formula; symmetry; system; method; mean distance to the nearest neighbour [Å]; distance between the film's outermost nuclei [Å]; shortest distance between two atoms [Å]
trigonal InGaPSb; P3m1; (11-20)-oriented surface, 6.3 Å film; PBEsol; 2.456; 4.854; 2.301